{"compound": "tetragonal K4InIBr4", "space_group": "I4/m", "method": "WC", "remark": "doubtful: it includes the strain energy of another functional's geometry", "excess enthalpy over a mechanical mixture of I4/m K4InBr5 and I4/m K4InI5 [meV/atom]": 3.191}